Simulation summary

When Ba3Ag intermetallic in Immm, orthorhombic is calculated with r2SCAN meta-GGA, the ε′(633 nm) is -2.6 and the Im(ε) at 633 nm is 8.9. When Ca4AuSn3 in Pmm2 is calculated with r2SCAN meta-GGA, the ε′(633 nm) is 3.5 and the Im(ε) at 633 nm is 13. When LaAu2 in P6/mmm is calculated with r2SCAN meta-GGA, the ε′(633 nm) is -7.5 and the Im(ε) at 633 nm is 7.0. When CuPdOSe in P4/nmm, tetragonal is calculated with r2SCAN meta-GGA, the ε′(633 nm) is 2.4 and the Im(ε) at 633 nm is 15. When Sc3Ru2In3 in P-62m is calculated with r2SCAN meta-GGA, the ε′(633 nm) is -5.8 and the Im(ε) at 633 nm is 16. We ran r2SCAN+rVV10 on nickel palladium niobium telluride (NiPdNbTe3) in P2_1/m, monoclinic and found that its ε′(633 nm) is 8.8 and its Im(ε) at 633 nm is 14. We ran r2SCAN meta-GGA on La2IrCuSn4 in Amm2 and found that its ε′(633 nm) is 0.74 and its Im(ε) at 633 nm is 18. When molybdenum arsenide (MoAs2) in C2/m, monoclinic is calculated with r2SCAN meta-GGA, the ε′(633 nm) is 17 and the Im(ε) at 633 nm is 16.